Mg7NiO8 (P4/mmm) / r2SCAN+U / net spin moment: 0.00 μ_B/atom
Sr4Ru4O11 (Pm) / r2SCAN / net spin moment: 0.42 μ_B/atom
Ag3Hf2F14 (P-1, No. 2) / r2SCAN / net spin moment: 0.00 μ_B/atom
Ca4Ru6O19 (I23, No. 197) / r2SCAN / net spin moment: 0.00 μ_B/atom
NiPt8 (I4/mmm) / r2SCAN / net spin moment: 0.32 μ_B/atom
FeP2O7 (P21/m, No. 11) / r2SCAN+U / net spin moment: 0.60 μ_B/atom
LaAu2(SO4)4 (C2/m) / r2SCAN / net spin moment: 0.04 μ_B/atom
Ni2PdF6 (P-31m, No. 162) / r2SCAN+U / net spin moment: 0.22 μ_B/atom